Simulation summary

When FeCo3Ni3 (Cm) is calculated with HISS, the density of states within about 0.2 eV of the Fermi energy is 0.259 states/eV per atom, the spin polarization near the Fermi level is -22.85 % and the largest local magnetic moment (spin contribution) is 3.292 Bohr magnetons.